DFT results

With DD-RSH-CAM, we obtain for a Ni-for-Si substitution (Ni(Si)) in zircon-type HfSiO4 (remark: the carriers may be the host's own; a charge may not be stable; this method missed its lab check) a highest stable charge state of 2 e.